DFT results

[r2SCAN+rVV10] amorphous SiO2 surface with 4.1 OH groups per nm², band of the Si-O stretch of OH bonded to Si (mixed with the bend of OH bonded to Si; motion of the slab's own bonds; the lower in wavenumber of 2 such; one mode per cell) at the reacting site after the step O-H* + O-Ru(EtCp)* → (O)2Ru* + EtCpH (earlier: Ru(EtCp)(dmpd) binds at O-H and loses dmpd as Hdmpd; dmpd = 2,4-dimethylpentadienyl), 1.5 nm² supercell (remark: one small patch, and a learned potential made the glass; the product may have lower forms): mean length of the bonds involved in the stretch = 1.668 Å, bond-parallel Cartesian force constant k∥ between the two bonded atoms = 20.2 eV/Å², assigned motion's contribution to the vibrational band = 46 %